Q: What does MACE-MPA-0 (machine-learned potential) give for a Ni dopant on a Cu site (Ni_Cu) in Al4CuTi (I4/mmm) (1 out of 4)?
A: The substitutional energy is -0.56 eV.

Task: estimate the DFT (PBEsol) result for a neutral Ga antisite on the P site (Ga_P) in As2Ga2InP (Imm2) (supercell of 30 atoms).
Answer: average outward relaxation of the first-neighbor shell around the defect 0.043 Å and maximum host-atom displacement 0.114 Å

Task: estimate the WC result for the (11-20) surface of ferroelectric LiTaO3 (R3c) (10.3 Å film).
Answer: CBM depth below vacuum 3.36 eV

Q: What does DFT (LDA) give for a 2D form of MoSe2Te2Zr (Pm) (2L)?
A: The D(E) averaged from about 0.2 eV below to about 0.2 eV above EF is 0.553 states/eV per atom.

Q: What does DFT (PBE) give for the (10-10) surface of CoCu (P63/mmc) (8.6 Å film)?
A: The D(E) averaged from about 0.2 eV below to about 0.2 eV above EF is 0.996 states/eV per atom, the spin polarisation of the electronic states near the Fermi level is -66.60 % and the maximum local spin moment is 1.782 Bohr magnetons.

Task: estimate the DFT (PBE) result for the (100) surface of InBi (P4/nmm) (4.9 Å film) (remark: doubtful).
Answer: D(E) averaged from about 0.2 eV below to about 0.2 eV above EF 0.228 states/eV per atom

Task: estimate the r2SCAN+D3(BJ) result for a sheet of MoReS4 (C2/m) (2 layers).
Answer: work function Φ 4.52 eV

Task: estimate the revTPSS result for S substituting for N in In3NAs2 (P3m1) (1 in 4) (remark: doubtful: it includes the strain energy of another functional's geometry).
Answer: substitutional energy -2.73 eV